{"compound": "(112̄0) Ru₃CuAl₂ surface", "space_group": "P3̄m1, trigonal", "system": "8.4 Å film", "method": "HISS", "remark": "doubtful: it includes the strain energy of another functional's geometry", "surface energy [J/m²]": 2.3}
{"compound": "(100) TiMo₆ surface", "space_group": "Fmmm, orthorhombic", "system": "6.3 Å film", "method": "hybrid DFT (HSE06)", "remark": "doubtful", "density of states within about 0.2 eV of the Fermi level [states/eV per atom]": 0.737}
{"compound": "Sr2TiOsO6", "space_group": "Fm-3m", "system": "neutral Os vacancy, 40-atom cell, from the pure elements", "method": "SevenNet-l3i5 (machine-learned potential)", "formation energy [eV]": 1.7}
{"compound": "Sc3Hf5P8", "space_group": "R-3m", "method": "PET-OMat-S (machine-learned potential)", "formation energy [eV per atom]": -1.4}
{"compound": "V2GaC", "space_group": "P63/mmc", "system": "Fe substituting for V, 1 in 16", "method": "DFT (PBEsol)", "remark": "doubtful", "net spin moment of the cell [μB]": 1.175}
{"compound": "VGeO4", "space_group": "I41md", "system": "(110) surface, 4.4 Å film", "method": "CHGNet 0.3.0 (machine-learned potential)", "surface energy [J/m²]": 0.5}
{"compound": "Sc₃InAl₂N₆", "space_group": "Pmmm, orthorhombic", "system": "Sn-for-Al substitution, 1 in 8", "method": "DFT (PBEsol)", "substitution energy [eV]": 3.4}
{"compound": "(112̄0) RbK₃Na₂As₂ surface", "space_group": "P3m1, trigonal", "system": "10.6 Å film", "method": "DFT (PBEsol)", "surface energy [J/m²]": 0.3}
{"compound": "TiPd", "space_group": "P21/m", "system": "(010) surface, 13.6 Å film", "method": "DFT (r2SCAN)", "density of states within about 0.2 eV of the Fermi level [states/eV per atom]": 1.188}
{"compound": "Pb₆Sn₂Te₅S₃", "space_group": "Cm, monoclinic", "method": "BEEF-vdW", "remark": "doubtful: it includes the strain energy of another functional's geometry", "formation energy [eV per atom]": -0.4}
{"compound": "HfTi2TaS2Te5Se", "space_group": "Pm", "method": "HSE12s", "density of states within about 0.4 eV of the Fermi level [states/eV per atom]": 0.359}
{"compound": "Mg2Sc2Zr", "system": "(001) film, about 11 Å thick (on the ordered crystal's own axes), with Li for the outermost Mg", "method": "hybrid DFT (HSE06)", "work function [eV]": 2.8}
{"compound": "InAl2PAs2", "space_group": "P3m1", "system": "neutral Al vacancy (site 3 of 4), 48-atom cell", "method": "hybrid DFT (HSE06)", "remark": "doubtful: the moment doesn't fit the electron count, so bands are partly filled on this k-mesh", "calculated widest gap near the Fermi level [eV]": 1.034, "calculated gap between filled and empty levels [eV]": 0.000, "net spin moment of the cell [μB]": 2, "largest spin moment on one atom [μB]": 0.287}
{"compound": "AuGa", "space_group": "P63/mmc", "system": "(11-20) surface, 9.6 Å film", "method": "SCAN+rVV10", "density of states within about 0.2 eV of the Fermi level [states/eV per atom]": 0.386}
{"compound": "HfTa₂TiSi₂", "space_group": "Pmc2₁, orthorhombic", "method": "hybrid DFT (HSE06)", "volume [Å³ per atom]": 16}
{"compound": "ScAl3As4S16", "space_group": "I-4", "method": "DFT (PBEsol)", "volume [Å³ per atom]": 24}
{"compound": "LiRuPb₂O₆", "space_group": "P2₁/c, monoclinic", "system": "N-for-O substitution (site 3 of 3), 1 in 24", "method": "MACE-MPA-0 (machine-learned potential)", "substitution energy [eV]": 3.2}
{"compound": "Al3P2As", "space_group": "Pm", "system": "neutral As vacancy (site 1 of 2), 48-atom cell", "method": "hybrid DFT (HSE06)", "calculated widest gap near the Fermi level [eV]": 1.121, "calculated gap between filled and empty levels [eV]": 0.637, "net spin moment of the cell [μB]": 1, "largest spin moment on one atom [μB]": 0.069}
{"compound": "HfPdSi", "space_group": "Pnma, orthorhombic", "system": "neutral interstitial H, 24-atom cell", "method": "DFT (r2SCAN)", "largest shift of a host atom [Å]": 0.122}
{"compound": "YRh₄Ge₂", "space_group": "P4₂/mnm, tetragonal", "system": "Cu-for-Rh substitution, 1 in 16", "method": "DFT (r2SCAN)", "substitution energy [eV]": 0.5}
{"compound": "YNiP", "space_group": "P6₃/mmc, hexagonal", "method": "DFT (PBEsol)", "density of states within about 0.4 eV of the Fermi level [states/eV per atom]": 0.473}
{"compound": "Zr3ZnN", "space_group": "Cmcm", "method": "HSEsol", "calculated band gap [eV]": 0.0}
{"compound": "(001) Cs₂Po₅ surface", "space_group": "C2/m, monoclinic", "system": "10.6 Å film", "method": "DFT (r2SCAN)", "surface energy [J/m²]": 0.2}
{"compound": "LaRhIn", "space_group": "P6̄2m, hexagonal", "method": "hybrid DFT (HSE06)", "remark": "doubtful: it includes the strain energy of another functional's geometry", "formation energy [eV per atom]": -0.9}
{"compound": "TaWCo4", "space_group": "P-3m1", "system": "(10-10) surface, 8.1 Å film", "method": "EV93", "work function [eV]": 3.8}
{"compound": "Ti₁₃Si₃", "space_group": "Pmm2, orthorhombic", "system": "As-for-Si substitution (site 3 of 3), 1 in 6", "method": "hybrid DFT (HSE06)", "density of states within about 0.4 eV of the Fermi level [states/eV per atom]": 0.577}
{"compound": "La₅Au", "space_group": "P4/mmm, tetragonal", "method": "SevenNet-0 (machine-learned potential)", "volume [Å³ per atom]": 34}
{"compound": "Ba₄ZnAl", "space_group": "P4/mmm, tetragonal", "system": "neutral Zn vacancy, 24-atom cell", "method": "r2SCAN+SOC", "density of states within about 0.4 eV of the Fermi level [states/eV per atom]": 0.991}
{"compound": "(110) Y₄HfN₅ surface", "space_group": "I4/m, tetragonal", "system": "10.7 Å film", "method": "r2SCAN+SOC", "density of states within about 0.2 eV of the Fermi level [states/eV per atom]": 0.259}
{"compound": "RuIr", "space_group": "Cm", "method": "DFT (LDA)", "density of states within about 0.4 eV of the Fermi level [states/eV per atom]": 0.953}
{"compound": "(100) Ag₂Al surface", "space_group": "C2/m, monoclinic", "system": "19.8 Å film", "method": "DFT (r2SCAN)", "work function [eV]": 4.3}
{"compound": "Pt6Ag5", "space_group": "C2/m", "system": "(100) surface, 22.1 Å film", "method": "hybrid DFT (HSE06)", "remark": "doubtful: it includes the strain energy of another functional's geometry", "surface energy [J/m²]": 1.7}